First-principles data

r2SCAN+U predicts that Ba2CrF6 [No. 64] has an effective density of states in the valence band at 300 K of 5.8e+20 per cm³ and an energy separation to the next valence band of the same spin of 0.11 eV.

r2SCAN gives PdAg6Au [No. 187] a lightness (L*) of 87, a colour parameter a* of -1, a b* value of 10 and a CIELAB chroma C* of 11.

r2SCAN gives Pd12PtZn3 [No. 123] a density of states at the Fermi energy including spin-orbit interaction of 1.20 per eV per atom.

r2SCAN+rVV10 gives C17H11LaO11 [No. 2] an electron occupation of the 5d subshell per lanthanum atom of 1.1, a lanthanum 5d band centre (filled states only, valence band top at zero) of -4.09 eV, an electron occupation of the 4f subshell per lanthanum atom of 0.2, a lanthanum 4f band centre (filled states only, valence band top at zero) of -2.71 eV, an electron occupation of the 1s subshell per hydrogen atom of 0.6 and a hydrogen 1s band centre (filled states only, valence band top at zero) of -5.99 eV.

r2SCAN predicts that Ba3Pd3Al [No. 63] has a barium 5d density of states at the Fermi energy per eV per barium atom of 0.65, a palladium 4d density of states at the Fermi energy per eV per palladium atom of 0.22 and an aluminum 3p density of states at the Fermi energy per eV per aluminum atom of 0.88.

r2SCAN+rVV10 gives CsCeNiS3 [No. 63] a volume per atom of 26.2 A^3/atom.

r2SCAN predicts that RhPtAgIn [No. 216] has a NN Pt–Ag separation of 2.77 Å, a NN Rh–Ag separation of 2.77 Å and a NN Rh–In separation of 2.77 Å.

r2SCAN predicts that Na2Cd2OsO6 [No. 12] has an electron DOS mass m_de of 2.2 m_0, an effective density of states in the conduction band at 300 K of 8.3e+19 per cm³, an energy separation to the next conduction band of the same spin of 0.63 eV, an effective mass of a hole (m*_h) of 1.0 m_0, a valence band DOS mass of 4.6 m_0 and an effective density of states in the valence band at 300 K of 2.5e+20 per cm³.

r2SCAN gives the Mössbauer signal from 237Np nuclei in Na3Y2NpS6 [No. 12] a Np isomer shift δ (vs. NpAl2) of 22 mm/s.

r2SCAN gives RhPt4B3 [No. 9] a Fermi-level density of states of 0.30 per eV per atom.

r2SCAN+rVV10 predicts that Cs3HoEr2Te6 [No. 12] has an E(VB) − E(VB−1) of 0.00 eV.

r2SCAN+rVV10 gives Sr2ZrTe4 [No. 55] a formation energy from the elements of -1.53 eV atom⁻¹.